First-principles data

| Formula | Symmetry | Theory | Result |
|---|---|---|---|
| CoInSn | No. 70 | r2SCAN | number of 3d electrons per cobalt atom in filled states 8.0; centre of gravity of the occupied Co 3d states with respect to the Fermi energy -1.71 eV; number of 5s electrons per indium atom in filled states 1.2; centre of gravity of the occupied In 5s states with respect to the Fermi energy -5.54 eV; number of 5p electrons per indium atom in filled states 2.1; centre of gravity of the occupied In 5p states with respect to the Fermi energy -4.04 eV |
| YIr4Si2 | No. 136 | r2SCAN | number of 4d electrons per yttrium atom in filled states 2.2; centre of gravity of the occupied Y 4d states with respect to the Fermi energy -3.26 eV; number of 5d electrons per iridium atom in filled states 8.0; centre of gravity of the occupied Ir 5d states with respect to the Fermi energy -3.54 eV; number of 3p electrons per silicon atom in filled states 2.8; centre of gravity of the occupied Si 3p states with respect to the Fermi energy -4.80 eV |
| LaPd2In2 | No. 11 | r2SCAN | number of 5d electrons per lanthanum atom in filled states 2.0; centre of gravity of the occupied La 5d states with respect to the Fermi energy -2.26 eV; number of 4f electrons per lanthanum atom in filled states 0.2; centre of gravity of the occupied La 4f states with respect to the Fermi energy -1.86 eV; number of 4d electrons per palladium atom in filled states 9.3; centre of gravity of the occupied Pd 4d states with respect to the Fermi energy -3.17 eV |
| CoIr2Te6 | No. 12 | r2SCAN | number of 3d electrons per cobalt atom in filled states 7.9; centre of gravity of the occupied Co 3d states with respect to the Fermi energy -2.06 eV; number of 5d electrons per iridium atom in filled states 8.0; centre of gravity of the occupied Ir 5d states with respect to the Fermi energy -3.15 eV; number of 5s electrons per tellurium atom in filled states 1.8; centre of gravity of the occupied Te 5s states with respect to the Fermi energy -12.05 eV |
| K2GeF6 | P-3m1 | r2SCAN | number of 3p electrons per potassium atom in filled states 6.0; occupied K 3p band center relative to the valence band maximum -9.05 eV; number of 4s electrons per germanium atom in filled states 0.5; occupied Ge 4s band center relative to the valence band maximum -6.10 eV; number of 4p electrons per germanium atom in filled states 0.7; occupied Ge 4p band center relative to the valence band maximum -3.38 eV |
| NiRhCu6 | No. 38 | r2SCAN | number of 3d electrons per nickel atom in filled states 8.9; centre of gravity of the occupied Ni 3d states with respect to the Fermi energy -1.49 eV; number of 4d electrons per rhodium atom in filled states 8.6; centre of gravity of the occupied Rh 4d states with respect to the Fermi energy -2.54 eV; number of 3d electrons per copper atom in filled states 9.8; centre of gravity of the occupied Cu 3d states with respect to the Fermi energy -2.85 eV |
| Nd(HF)(BF4)2F | P21/m | r2SCAN | number of 5d electrons per neodymium atom in filled states 0.9; occupied Nd 5d band center relative to the valence band maximum -2.82 eV; number of 2p electrons per boron atom in filled states 0.8; occupied B 2p band center relative to the valence band maximum -4.64 eV; number of 1s electrons per hydrogen atom in filled states 0.3; occupied H 1s band center relative to the valence band maximum -5.86 eV |
| BiTa7O19 | No. 188 | r2SCAN | number of 2p electrons per oxygen atom in filled states 4.9; occupied O 2p band center relative to the valence band maximum -2.52 eV |
| manganese(II) thiocyanate | No. 12 | r2SCAN+rVV10 | number of 3d electrons per manganese atom in filled states 5.2; occupied Mn 3d band center relative to the valence band maximum -2.46 eV; number of 2p electrons per carbon atom in filled states 2.1; occupied C 2p band center relative to the valence band maximum -5.07 eV; number of 2p electrons per nitrogen atom in filled states 3.8; occupied N 2p band center relative to the valence band maximum -4.68 eV |
| NiMnFeS3 | P21/m | r2SCAN+rVV10 | number of 3d electrons per nickel atom in filled states 8.7; centre of gravity of the occupied Ni 3d states with respect to the Fermi energy -2.35 eV; number of 3d electrons per manganese atom in filled states 5.4; centre of gravity of the occupied Mn 3d states with respect to the Fermi energy -3.47 eV; number of 3d electrons per iron atom in filled states 6.5; centre of gravity of the occupied Fe 3d states with respect to the Fermi energy -3.77 eV |
| Li5Fe3Sn2O10 | No. 2 | r2SCAN+U | number of 3d electrons per iron atom in filled states 6.0; occupied Fe 3d band center relative to the valence band maximum -4.55 eV; number of 5s electrons per tin atom in filled states 0.6; occupied Sn 5s band center relative to the valence band maximum -7.87 eV; number of 5p electrons per tin atom in filled states 0.9; occupied Sn 5p band center relative to the valence band maximum -5.52 eV |
| RbCr3O8 | No. 12 | r2SCAN+U | number of 4p electrons per rubidium atom in filled states 6.0; occupied Rb 4p band center relative to the valence band maximum -8.68 eV; number of 3d electrons per chromium atom in filled states 3.9; occupied Cr 3d band center relative to the valence band maximum -3.82 eV; number of 2p electrons per oxygen atom in filled states 4.7; occupied O 2p band center relative to the valence band maximum -2.97 eV |